Calculated properties

compound, space group, case, method, remark, defect formation energy [eV], expt.
In₂Ga₃AlN₆, Cm, "neutral Al_{Ga} (site 2 of 3), 36-atom supercell, elemental reference states", PBE, -, -1.81, -
Pb2Sn4S3Se3, Pm, "neutral Sn-on-Pb antisite (next to 4 S and 2 Se), 24-atom cell, from the pure elements", r2SCAN, doubtful: it includes the strain energy of another functional's geometry, 0.49, -
molybdenum mononitride, P6₃/mmc, "neutral V_{Mo} (site 2 of 2), supercell of 32 atoms, under nitrogen-rich conditions", PBEsol, -, -0.95, -
disilver carbonate, P2₁/m, "neutral V_{Ag}, 36-atom supercell, elemental reference states", r2SCAN, doubtful: it includes the strain energy of another functional's geometry, 0.39, -
CsOs2O6, Fd-3m, "neutral Cs vacancy, 36-atom cell, from the pure elements", r2SCAN, doubtful: it includes the strain energy of another functional's geometry, 4.19, -
CuAlSnO₄, Imma, "neutral Cuᵢ, 28-atom supercell, elemental reference states", r2SCAN, doubtful: it includes the strain energy of another functional's geometry, 1.95, -
Zn₃S₂Se, P2₁, "neutral V_{S} (site 2 of 2), 24-atom supercell, elemental reference states", WC, doubtful: it includes the strain energy of another functional's geometry, 3.77, -
Zr₄CN₃, P4/mmm, "neutral V_{Zr} (site 3 of 3), (001) biaxial strain ε = +2.4%, 32-atom cell, relative to the pure elements", r2SCAN, doubtful, 4.60, -
NbW₂MoS₈, P6̄m2, "neutral V_{S} (site 2 of 4), 36-atom supercell, elemental reference states", LDA, doubtful: it includes the strain energy of another functional's geometry, 3.16, -
NbWAl6, Cmmm, "neutral Al vacancy (site 2 of 3), 32-atom cell, from the pure elements", r2SCAN, -, 1.00, -
Ta₃VO₈, Cmmm, "neutral Vac_{Ta} (site 2 of 2), 24-atom supercell, elemental reference states", WC, doubtful: it includes the strain energy of another functional's geometry, 3.54, -
rutile SnO2, P42/mnm, "neutral O vacancy, 24-atom cell, Sn-rich", PBE, -, 1.39, -
ordered WS₀.₅SeTe₀.₅, P3m1, "neutral V_{Te}, 24-atom supercell, elemental reference states", LDA, doubtful: it includes the strain energy of another functional's geometry, 2.23, -
ordered ZnSi₀.₇₅Ge₀.₂₅N₂, P1, "neutral V_{Si} (site 2 of 3), 32-atom supercell, elemental reference states", r2SCAN, -, 10.88, -
Al2PAs, R3m, "neutral Al vacancy (next to 1 As and 3 P), 28-atom cell, from the pure elements", LDA, doubtful: it includes the strain energy of another functional's geometry, 5.19, -
MoSSe, P-6m2, "neutral S vacancy, 24-atom cell, from the pure elements", optB88-vdW, -, 3.45, -
ordered Hf₀.₂₅Zr₀.₅Ti₀.₂₅O₂, I4̄, "neutral V_{O} (3-fold site), 24-atom supercell, elemental reference states", RPBE, doubtful: it includes the strain energy of another functional's geometry, 5.33, -
YSc2AlN4, P2/m, "neutral N vacancy (next to 1 Al, 3 Sc and 2 Y), 32-atom cell, from the pure elements", LDA, -, 3.73, -
W3MoSe8, Pmm2, "neutral Se vacancy (site 3 of 4), 24-atom cell, from the pure elements", rev-vdW-DF2, -, 3.09, -
Fe₄Co₃Pd, Im3̄m, "neutral V_{Co}, 32-atom supercell, elemental reference states", PBEsol, -, 1.70, -
NiAs-type SnCu, P6₃/mmc, "neutral Sn_{Cu}, supercell of 32 atoms, under copper-rich conditions", PET-OMat-S (machine-learned potential), -, 0.84, -
Au, Fm-3m, "neutral Au vacancy, 27-atom cell, from the pure elements", AM05, doubtful: it includes the strain energy of another functional's geometry, 1.48, "Au (fcc, Fm-3m): vacancy formation energy = 0.94 eV (monovacancy, quenching)"
WTiSe₂Te₂, P6̄m2, "neutral W_{Ti}, 24-atom supercell, elemental reference states", PET-MAD-S 1.6 (machine-learned potential), doubtful: it includes the strain energy of another functional's geometry, 1.73, -
Ba2ZrTiO6, Fm-3m, "neutral Ba vacancy, 40-atom cell, from the pure elements", SevenNet-l3i5 (machine-learned potential), -, 7.92, -